Simulation summary

Within HSE06 on r2SCAN geometries, a Zn atom (bonded to 5 O; 3.05 Å from the defect) at interstitial H (charge -1; as H on metal; nearest metals Zn at 1.7 Å, In at 1.8 Å, Ga at 2.9 Å, Zn at 3.0 Å and In at 3.2 Å) in am-InGaZnO4 (remark: such values missed their lab check; a learned potential made the glass; usually not the lowest form at this charge; includes a lasting rearrangement of the glass) is found to have a quadrupole coupling C_Q of ⁶⁷Zn of 15.4 MHz.